Simulation summary

When Ge substituting for P (site 2 of 2) in GaAl6P4As3 [Imm2] (1 in 8) is calculated with hybrid DFT (HSE06) (remark: doubtful: it includes the strain energy of another functional's geometry), the substitution energy is 2.68 eV. When Al on the Mg site (next to 2 Ag, 1 Au, 5 La and 4 Mg) in intermetallic Mg₄La₂AuAg [Amm2, #38] (substituted fraction x = 1/16) is calculated with mBEEF (remark: doubtful: it includes the strain energy of another functional's geometry), the substitution energy is -0.15 eV. We ran BEEF-vdW on Lu on the Y site (14-fold site) in intermetallic Y₅Ir₃ [P6₃/mcm, #193] (substituted fraction x = 1/20) (remark: doubtful: it includes the strain energy of another functional's geometry) and found that its substitution energy is -0.14 eV. When Mn substituting for Ru (14-fold site) in CaNb2Ru3 [P4/mmm] (1 in 12) is calculated with hybrid DFT (HSE06), the substitution energy is 1.96 eV. When Zn substituting for Fe in FeN2 [Pnnm] (1 in 8) is calculated with PET-OMat-S (machine-learned potential), the substitution energy is 1.18 eV. When Sn substituting for In (site 2 of 4) in In4Ga2AsSb5 [P3m1] (1 in 12) is calculated with DFT (PBEsol) (remark: doubtful), the substitution energy is 0.45 eV. We ran DFT (r2SCAN) on W on the Ta site (site 2 of 4) in Ta₂NbCN₂ [Cm, #8] (substituted fraction x = 1/12) and found that its substitution energy is 0.55 eV. We ran WC on Au on the Fe site in barium iron tungsten oxide Ba₂FeWO₆ [Fm-3m, #225] (substituted fraction x = 1/4) (remark: doubtful: it includes the strain energy of another functional's geometry) and found that its substitution energy is 4.56 eV.